Formula & Symmetry & Method & Energy of formation [eV/atom] \\
\hline
Ni₅LaP₂ & Immm, #71 & r2SCAN & -0.7 \\
AuTlI₆ & P1̄, #2 & r²SCAN+rVV10 & -0.2 \\
PuAgTlCl₅ & C2/c, #15 & r²SCAN+U & -1.7 \\
SrAg2CuCl6 & P1 & r²SCAN+rVV10 & -1.3 \\
MnV₁₅ & Cmmm, #65 & r2SCAN & 0.0 \\
Gd₂Sr₂Ge₂O & I4/mmm, #139 & r2SCAN & -1.5 \\
Nb₂Ce₅O₁₂ & C2/m, #12 & r²SCAN+U & -3.6 \\
InBa & I4/mmm, #139 & r2SCAN & -0.6 \\
ZrCrO₄ & P2/c, #13 & r²SCAN+U & -2.9 \\
V₂SrO₄ & Pmmn, #59 & r²SCAN+U & -2.7 \\
Sn₂Pd₈As & P4/mmm, #123 & r2SCAN & -0.5 \\
BaK₆Cl₈ & Fm3̄m, #225 & r²SCAN+rVV10 & -2.4 \\
CuCs₅O₂Se & P4/mmm, #123 & r²SCAN+rVV10 & -1.2 \\
Ta4W2Ga3C3 & C2/c & r2SCAN & -0.4 \\
Al₂NiLa₃O₉ & P321, #150 & r²SCAN+U & -3.3 \\
Li₇N₂H & R3̄m, #166 & r2SCAN & -0.4 \\
green phase CuLu₂BaO₅ & - & r²SCAN+U & -3.1 \\
Rb2Mg5P4 & Cmcm & r2SCAN & -0.8 \\
Co₂Ag₂GeO₆ & C2/m, #12 & r²SCAN+U & -1.1 \\
Zn₂PtRh & P4/mmm, #123 & r2SCAN & -0.6 \\
CeLaH₂Cl₄ & P6̄m2, #187 & r²SCAN+rVV10 & -2.1 \\
PdHfAs₂ & P4/nmm, #129 & r2SCAN & -0.7 \\
Cr₉Fe₃SrO₁₉ & P6₃/mmc, #194 & r²SCAN+U & -2.3 \\
AlCo₈Y₃ & R3m, #160 & r2SCAN & -0.1 \\
IrCr₅ & P4/mmm, #123 & r2SCAN & 0.0 \\
Y₆SbTe₃S₂ & C2/m, #12 & r²SCAN+rVV10 & -1.8 \\
RhNpRuO6 & P-31c & r2SCAN & -1.9 \\
AuCaF₄ & I4/mcm, #140 & r2SCAN & -2.6 \\
La2Rh5Cu5 & Pmmm & r2SCAN & -0.4 \\
ordered Rb₀.₂₅K₀.₇₅ZnCl₃ & R32, #155 & r²SCAN+rVV10 & -1.7 \\
AuRh₂Sc₂ & P4/mbm, #127 & r2SCAN & -0.8 \\
Ti3CrIr12 & P4/mmm & r2SCAN & -0.6 \\